Crystal  Space group  Case  Functional  Remark  Formation energy [eV/atom]
C4N2H12Cl  P21/c, monoclinic  -  DFT-PBEsol  -  -0.32
KSrBr3  Cmcm  -  WC  doubtful: it includes the strain energy of another functional's geometry  -2.10
Ag3I2ClBr6  C2/m, monoclinic  -  r2SCAN+D3(BJ)  doubtful: it includes the strain energy of another functional's geometry  -0.43
Hf3TiMo2C4N2  C2  -  TM  -  -0.97
ZrTi2Sn2S10  C2/m  sheet, 1 layer  HSE06+D3(BJ)  doubtful: it includes the strain energy of another functional's geometry  -1.07
Ta3WMo4Ru4Pt4  Immm  -  r2SCAN+SOC  doubtful: it includes the strain energy of another functional's geometry  -0.33
RbCdInCl6  P312, trigonal  -  DFT-PBEsol  -  -1.39
Ba6PtAs2  C2/m, monoclinic  -  DFT-HSE06  doubtful: it includes the strain energy of another functional's geometry  -0.91